{"formula": "tetragonal In4CsI5", "sg": "I4/m, #87", "xc": "RS-DDH", "theoretical Eg [eV]": 2.89}
{"formula": "orthorhombic GaIr2YCa", "sg": "Imm2, #44", "case": "strained +1.5% in shear between [001] and [100]", "xc": "HISS", "theoretical Eg [eV]": 0.00}
{"formula": "monoclinic Al4AsSbBi2", "sg": "P2/m, #10", "xc": "rev-vdW-DF2", "theoretical Eg [eV]": 0.00}
{"formula": "HfRuAl2", "sg": "F-43m", "xc": "GW (G0W0@r²SCAN)", "remark": "doubtful: the gap is so narrow that the bands may be crossed or inverted", "theoretical Eg [eV]": 0.09}
{"formula": "tetragonal InFeZr2", "sg": "P4/mmm, #123", "xc": "AM05", "remark": "doubtful: it relaxed to a cell whose proportions differ from the given one's by over 8%", "theoretical Eg [eV]": 0.00}
{"formula": "trigonal BiVBaO6", "sg": "P312, #149", "xc": "r²SCAN0+SOC", "theoretical Eg [eV]": 3.29}
{"formula": "orthorhombic Li2CsSb", "sg": "Amm2, #38", "xc": "DFT (LDA)", "theoretical Eg [eV]": 0.70}
{"formula": "cubic VW", "sg": "Pm-3m, #221", "xc": "DFT-HSE06", "theoretical Eg [eV]": 0.00}